Computed values

- Sn<sub>4</sub>Ga<sub>2</sub>S (space group No. 12): r2SCAN meta-GGA mean distance from the Sn site to its first shell of neighbours 2.826 Å
- Sn<sub>2</sub>H<sub>2</sub>Cl<sub>4</sub> (space group No. 14): r²SCAN+D3(BJ) mean distance from the Sn site to its first shell of neighbours 1.698 Å
- Sn<sub>2</sub>SbTe<sub>2</sub>Se (space group No. 6): r²SCAN+rVV10 mean distance from the Sn site to its first shell of neighbours 2.971 Å
- La<sub>4</sub>AgAuSn<sub>4</sub> (space group No. 8): DFT (PBEsol) mean distance from the Sn site to its first shell of neighbours 2.855 Å
- Sn<sub>5</sub>SiC<sub>4</sub> (space group No. 8): DFT (PBEsol) mean distance from the Sn site to its first shell of neighbours 2.495 Å
- Hf<sub>3</sub>Sn<sub>5</sub>C<sub>4</sub>S<sub>2</sub>O<sub>2</sub> (space group No. 6): DFT (PBEsol) mean distance from the Sn site to its first shell of neighbours 2.595 Å